At the r2SCAN with a full core hole level, the O atom (of those within 4 Å) whose 1s level changes most at an O vacancy (charge +2) in amorphous In-Ga-Zn oxide (In:Ga:Zn = 5:1:3) (remark: such values missed their lab check; a learned potential made the glass; some sites aren't minima in HSE06; some sites include a lasting rearrangement of the glass) shows a centre of gravity of the oxygen K-edge absorption spectrum over 528–548 eV, with 1 eV broadening and calibration to the measured peak of ZnO, averaged across 27 sites of 538.38 eV, a normalized first moment of the O K-edge XAS over 528–548 eV (1 eV broadening, energy axis aligned to the experimental ZnO peak, lowest of 27 sites) of 537.89 eV, a highest O K-edge XAS centroid among 27 sites (528–548 eV window, 1 eV broadening, aligned to the experimental peak of ZnO) of 538.78 eV, a site-to-site scatter of the normalized first moment of the O K-edge absorption spectrum (1σ, 27 sites) of 0.23 eV, an E_centroid (O K-edge XAS, 528–548 eV, 1 eV broadening, calibrated to expt. ZnO peak, avg. of the 6 sites bonded to 2 In + 2 Zn) of 538.34 eV and an E_centroid (O K-edge XAS, 528–548 eV, 1 eV broadening, calibrated to expt. ZnO peak, avg. of the 5 sites bonded to 3 In + 1 Zn) of 538.21 eV.
At the r2SCAN with half a core hole level, the O atom (of those within 4 Å) whose 1s level changes most at an O vacancy (charge +2) in amorphous phase of In-Ga-Zn-O with 1:3:2 cation stoichiometry (remark: such values missed their lab check; a learned potential made the glass; some sites include a lasting rearrangement of the glass) shows a mean O K-edge centroid energy for O bonded to 1 In, 1 Ga and 1 Zn (3 sites, 528–548 eV window, 1 eV broadening, calibrated against the experimental ZnO peak) of 538.62 eV, a mean O K-edge centroid energy for O bonded to 1 In, 1 Ga and 2 Zn (3 sites, 528–548 eV window, 1 eV broadening, calibrated against the experimental ZnO peak) of 538.76 eV, an avg. O K-edge XAS ΔE_onset (33 sites, ref. same atom without defect) of -0.19 eV, an O K-edge absorption onset shift relative to the same atom without the defect, minimum over 33 sites of -1.20 eV, a chemical shift of the O K absorption edge onset relative to the same atom with no defect (top of the range over 33 sites) of 0.75 eV and a 1σ scatter of the energy shift of the O K-edge XAS onset over 33 sites of 0.53 eV.
According to r2SCAN with a full core hole, the O atom (of those within 4 Å) whose 1s level changes most at an O vacancy (charge 0) in In-Zn-O in the amorphous phase (In:Zn at. ratio 2:1) (remark: such values missed their lab check; a learned potential made the glass; some sites may ionize in a larger cell; some sites aren't minima in HSE06; some sites include a lasting rearrangement of the glass) has an E_centroid (O K-edge XAS, 528–548 eV, 1 eV broadening, calibrated to expt. ZnO peak, avg. of the 6 sites bonded to 3 In + 1 Zn) of 538.13 eV, an O K-edge XAS centroid (528–548 eV, 1 eV broadening, calibrated to the measured ZnO peak, averaged over the 5 O sites bonded to 4 In) of 537.98 eV, an avg. O K-edge XAS ΔE_onset (23 sites, ref. same atom without defect) of -0.30 eV, an O K-edge absorption onset shift relative to the same atom without the defect, minimum over 23 sites of -1.13 eV, a chemical shift of the O K absorption edge onset relative to the same atom with no defect (top of the range over 23 sites) of 0.53 eV and a 1σ scatter of the energy shift of the O K-edge XAS onset over 23 sites of 0.37 eV.
According to r2SCAN with half a core hole, the O atom (of those within 4 Å) whose 1s level changes most at an O vacancy (charge +2) in non-crystalline InGaZnO₄ formed by cooling at 3 kelvin per picosecond (remark: such values missed their lab check; a learned potential made the glass; some sites aren't minima in HSE06; some sites include a lasting rearrangement of the glass) has a mean O K-edge centroid energy for O bonded to 1 In, 1 Ga and 1 Zn (4 sites, 528–548 eV window, 1 eV broadening, calibrated against the experimental ZnO peak) of 538.84 eV, a mean O K-edge centroid energy for O bonded to 1 In, 1 Ga and 2 Zn (4 sites, 528–548 eV window, 1 eV broadening, calibrated against the experimental ZnO peak) of 539.03 eV, an avg. O K-edge XAS ΔE_onset (38 sites, ref. same atom without defect) of -0.13 eV, an O K-edge absorption onset shift relative to the same atom without the defect, minimum over 38 sites of -1.27 eV, a chemical shift of the O K absorption edge onset relative to the same atom with no defect (top of the range over 38 sites) of 1.28 eV and a 1σ scatter of the energy shift of the O K-edge XAS onset over 38 sites of 0.56 eV.